Calculated properties

Calculations on ScOs₂ in P6₃/mmc, #194 (+0.5% uniaxial strain along [1-100]) with PBE yield a density of states N(E) averaged over approximately EF ± 0.4 eV of 0.928 states/eV per atom.
With PBE, we obtain for AuCu₃Sn₄ in P-6m2, #187 (+1.8% shear strain between [1-100] and [0001]) a density of states N(E) averaged over approximately EF ± 0.4 eV of 0.337 states/eV per atom.
With revPBE, we obtain for NiCuIn in P3m1 (at 10 GPa) a density of states N(E) averaged over approximately EF ± 0.4 eV of 0.474 states/eV per atom.
With PBE, we obtain for Cu₂NiSe₃ in P-6m2, #187 a density of states N(E) averaged over approximately EF ± 0.4 eV of 0.665 states/eV per atom, a spin polarization around the Fermi energy of -15.14 % and a highest spin moment of any atom of 0.417 μB.
With PBEsol, we obtain for CuNi₂O₄ in Fd-3m, #227 (-0.8% biaxial strain in the (001) plane) (remark: doubtful) a density of states N(E) averaged over approximately EF ± 0.4 eV of 0.559 states/eV per atom, a spin polarization around the Fermi energy of 34.66 % and an average in-plane stress (tensile positive) of -1.002 GPa.
Calculations on cobalt aluminide (CoAl) in R-3m, #166 (R-3m order) with optB88-vdW yield a density of states N(E) averaged over approximately EF ± 0.4 eV of 0.934 states/eV per atom, a spin polarization around the Fermi energy of -28.86 % and a highest spin moment of any atom of 0.637 μB.
With PBEsol, we obtain for HfZr₂CN₂ in C2/m, #12 a density of states N(E) averaged over approximately EF ± 0.4 eV of 0.272 states/eV per atom.
With PBEsol, we obtain for RuMnO₄ in Pmmm, #47 a density of states N(E) averaged over approximately EF ± 0.4 eV of 0.541 states/eV per atom, a spin polarization around the Fermi energy of -2.16 % and a highest spin moment of any atom of 2.517 μB.
With PBEsol, we obtain for HfZrNb₂O₈ in Pmm2, #25 (remark: doubtful: the average over energy may be far from the value at the Fermi level itself, and can even change the other way) a density of states N(E) averaged over approximately EF ± 0.4 eV of 0.482 states/eV per atom.
With PBE, we obtain for AgCuAu₂Sn₂ in Cmcm, #63 (+2.4% biaxial strain in the (001) plane, other dimensions held) a density of states N(E) averaged over approximately EF ± 0.4 eV of 0.370 states/eV per atom and an average in-plane stress (tensile positive) of 3.703 GPa.
Calculations on NbCo in Pm-3m, #221 (-0.5% uniaxial strain along [111]) with PBEsol yield a density of states N(E) averaged over approximately EF ± 0.4 eV of 1.146 states/eV per atom, a highest spin moment of any atom of 1.121 μB, a strain energy Es of 0.221 meV per atom and a stress along the uniaxial loading direction (positive for tension) of -0.760 GPa.
Calculations on TiNb3Si2C6 in P3m1 with r2SCAN yield a density of states N(E) averaged over approximately EF ± 0.4 eV of 0.268 states/eV per atom.